First-principles data

At the r2SCANh level, SrFe2O6 (P63/mcm) (remark: not the ground state) shows a net moment of 0.67 μB per atom. At the PET-MAD-S 1.6 (machine-learned potential) level, B2PN (I-42d, #122) shows an elastic constant C44 of 251.9 GPa, a Poisson's ratio (Hill average) of 0.145, a Vickers hardness (empirical estimate) of 33.42 GPa, a longitudinal speed of sound in a polycrystal of 12.89 km/s, a transverse speed of sound in a polycrystal of 8.307 km/s and an elastic Debye temperature of 1324 K. At the PBEsol+DMFT level, NaMnO2 (P2/c, #13) shows a calculated band gap of 2.42 eV. At the r2SCAN+rVV10 level, Ba2SrFe3O9 (P-3m1, #164) (under +1.5% shear between [11-20] and [1-100]) shows a calculated band gap of 0.00 eV. At the PET-OMat-S (machine-learned potential) level, Co3Pt4Cu5 (P3m1, #156) (uniaxial [11-20] strain of +1.5%) shows a volume of 13.3 Å³ per atom. At the r2SCAN+SOC level, Lu4AuCu2Ga (R-3m, #166) shows an energy of formation of -0.55 eV per atom. According to PET-MAD-S 1.6 (machine-learned potential), Ga2PSb (P3m1, #156) has a bulk modulus of 61 GPa. According to PET-OMat-S (machine-learned potential), CaRhFeAsP (Imm2) (+2.25% shear strain between [010] and [001]) has an energy relative to the unstrained cell of 1.080 meV/atom and a shear stress of 0.918 GPa. According to HISS, PdFe5B2 (Immm, #71) (remark: doubtful: it relaxed to a cell whose proportions differ from the given one's by over 8%) has a density of states within about 0.2 eV of the Fermi level of 0.257 states/eV per atom, a spin polarisation near the Fermi level of -25.38 % and a largest spin moment on one atom of 3.151 μB. At the HSE06+D3 level, La2SnBr2 (R-3m) shows a lattice constant a of 4.548 Å, a lattice constant c of 30.39 Å, a density of 5.091 g/cm³ and a mean distance to the nearest neighbour of 3.128 Å. At the WC level, Mg4PdHg2 (R-3m, #166) (lattice parameters set to Mg4PdZn2 values) shows a density of states within about 0.2 eV of the Fermi level of 0.290 states/eV per atom. According to DFT-r2SCAN, Pt3SiGe4 (Pm) has a bulk modulus of 125 GPa. According to DFT (LDA), Sn3Te4 (R-3m, #166) has a volume of 30.9 Å³ per atom. Experiment gives unstrained Fe (gamma, Fm-3m) a band gap of 0 eV (metallic, no gap). At the DFT-r2SCAN level, fcc Fe (Fm-3m, #225) (uniaxial [110] strain of -0.5%) shows a calculated band gap of 0.00 eV. According to TM, Co7Sn (Fm-3m, #225) has a calculated band gap of 0.00 eV. At the DFT-PBEsol level, V2O (P-3m1, #164) shows a volume of 10.2 Å³ per atom. According to DFT-HSE06, V5MoC4 (P4/m, #83) has a volume of 9.4 Å³ per atom. At the PET-OMAD-S+D3(BJ) (machine-learned potential) level, Zr2Sn2S7Se (P3m1, #156) shows an energy of formation of -1.11 eV per atom. At the MACE-MPA-0 (machine-learned potential) level, La2Zn3Ag5 (C2, #5) shows a volume of 22.1 Å³ per atom. According to MACE-MPA-0+D3(BJ) (machine-learned potential), AgCuBi2O2S2 (P-4m2) has a lowest optical phonon at the zone centre (negative if imaginary) of -54.30 cm⁻¹. According to DFT-PBEsol, SrAuAs (P-6m2, #187) has an elastic Debye temperature of 225.6 K. At the PET-OMat-S (machine-learned potential) level, Lu2ZnSi2 (Immm, #71) shows a shear modulus (Hill average) of 57.42 GPa, a Young's modulus (Hill average) of 141.3 GPa, a Poisson's ratio (Hill average) of 0.231, a longitudinal speed of sound in a polycrystal of 4.476 km/s, a transverse speed of sound in a polycrystal of 2.649 km/s and an elastic Debye temperature of 326.6 K. At the DFT (LDA) level, NbPd (P4/mmm) shows a reflectance at 589 nm of 67.35 %, a refractive index at 589 nm of 2.239, an extinction coefficient at 589 nm of 4.115, a refractive index at 193 nm of 1.119, an extinction coefficient at 193 nm of 2.565 and a lowest optical phonon at the zone centre (negative if imaginary) of 155.5 cm⁻¹. At the PET-MAD-S 1.6 (machine-learned potential) level, VWSiC3 (P3m1) shows a lowest optical phonon at the zone centre (negative if imaginary) of 109.2 cm⁻¹. According to MS1, MoB-type WB (+0.5% equibiaxial strain in (110)) has a density of states within about 0.2 eV of the Fermi level of 0.295 states/eV per atom. At the DFT-r2SCAN level, SrPb2 (P21/m, #11) shows a density of states within about 0.4 eV of the Fermi level of 0.138 states/eV per atom. At the DFT-r2SCAN level, CdSn4S5 (I4/mmm, #139) shows a volume of 24.8 Å³ per atom. According to PET-OMat-S (machine-learned potential), Hg2GeSiAs4 (Fmm2) has an energy of formation of 0.08 eV per atom. At the DFT-r2SCAN level, V2MoTiN4 (P-6m2, #187) shows an elastic constant C33 of 751.0 GPa, an elastic constant C44 of 219.4 GPa, a Poisson's ratio (Hill average) of 0.237, a longitudinal speed of sound in a polycrystal of 9.487 km/s, a transverse speed of sound in a polycrystal of 5.569 km/s and an elastic Debye temperature of 875.6 K. At the DFT-HSE06 level, YGa12 (Fm-3m, #225) shows a calculated band gap of 0.00 eV. According to G0W0+BSE, Ba2SrZr2SnO9 (P-3m1, #164) has a binding energy of the lowest direct exciton of 0.795 eV, an energy of the lowest bright exciton of 5.251 eV and a refractive index at 589 nm with excitons of 2.073. At the HSE06+D3(BJ) level, CH8N4O4S (P-1, #2) (remark: doubtful) shows a hole mass (harmonic mean over directions) of 4.466 m_e.